First-principles data

With r2SCAN+rVV10, we obtain for a surface Ga atom (bonded to 4 O, and to N of the adsorbate; 0.8 Å below the adsorbate-free surface's top heavy atom; one of 2 alike) beside intact adsorbed ZrCp(NMe2)3 on amorphous InGaZnO₄ with 6.9 OH groups/nm² (at a coverage of 0.86/nm²) (remark: one small patch, and a learned potential made the glass; the surface is metastable, as it has a lower form; at best metastable, as a reacted form is lower) a smallest bond length d(Ga–O) of 1.85 Å, a maximum bond distance r_max(Ga–O) of 1.94 Å and a surface–adsorbate Ga–N bond length of 2.07 Å.
Calculations on a surface Ga atom (bonded to 3 O, and to O of the adsorbate; 0.1 Å below the adsorbate-free surface's top heavy atom) beside reacted hexafluoroacetylacetone (enol) (split into C5HF6O2 (on Ga and O) and H (on O)) on beta-Ga₂O₃ (010) (clean surface) (at a coverage of 0.73/nm²) with r2SCAN+rVV10 (remark: the surface is metastable, as it has a lower form; other products may be lower) yield a smallest bond length d(Ga–O) of 1.82 Å, a maximum bond distance r_max(Ga–O) of 1.87 Å and a surface–adsorbate Ga–O bond length of 1.83 Å.
With r2SCAN+rVV10, we obtain for a Ga atom (bonded to 3 O of the surface) of the adsorbed product of the step O-H* + (O)2GaEt* → (O)3Ga* + C2H6 (earlier: GaEt3 binds at O-H and loses Et as C2H6, then the grafted group loses Et as C2H6 to another O-H) on amorphous SiO₂ with 4.1 OH groups/nm² (at a coverage of 0.69/nm²) (remark: one small patch, and a learned potential made the glass; the surface is metastable, as it has a lower form; the product may have lower forms) a minimum Ga–O bond distance to the substrate of 1.76 Å, a distance from Ga to the farthest surface O atom bonded to it of 1.79 Å and a perpendicular height above the outermost heavy atom of the adsorbate-free substrate of -0.5 Å.